Crystal & Symmetry & Theory & Volume [Å³ per atom] \\
\hline
FeO$_{8}$PuSc$_{2}$ & Cmmm, #65 & r2SCAN+U & 12.1 \\